Within HSE06-D3(BJ)//r²SCAN+rVV10, a neutral S atom on Si's site in clean Sb-terminated Si(001)-(2×1) (cell cross-section 2.36 nm² parallel to the surface) (remark: r2SCAN+rVV10 missed its lab check; may include the trapping of the dopant's carrier) is found to have a segregation energy from the ninth to the fourth atomic layer (under a dimer row), negative if favourable of -0.03 eV and an energy of the atom in the sixth layer relative to the ninth layer of -0.04 eV.

A neutral S atom on Ge's site in unpassivated, adsorbate-free Ge(001) surface, 2×1 (cell cross-section 1.28 nm² parallel to the surface) was studied in rev-vdW-DF2//r²SCAN+rVV10 (remark: r2SCAN+rVV10 missed its lab check; includes a rearrangement of the surface; may include the trapping of the dopant's carrier), where its segregation energy from the ninth to the fourth atomic layer (under a dimer row), negative if favourable equals -1.06 eV.